Simulation summary

At the rev-vdW-DF2//r2SCAN+rVV10 level, the reaction O-Sn(NMe2)3* + H2 → O-SnH(NMe2)2* + HNMe2 (co-reactant's ligand exchange; following O-H* + Sn(NMe2)4 → O-Sn(NMe2)3* + HNMe2; the grafted Sn is bonded to one O of the surface) on OH-terminated α-cristobalite SiO$_2$(101) with 4.9 OH nm⁻² as single silanols (simulation cell of area 1.63 nm²) (remark: not checked against measurements) shows a pre-reaction adsorption energy (negative = energetically favorable) of -0.10 eV, an energy of the separated products relative to the separated reactants of 0.01 eV, a reaction energy ΔE from non-interacting reactants to adsorbed products, desorption not included of -0.56 eV and a desorption energy of the gaseous byproduct of 0.56 eV.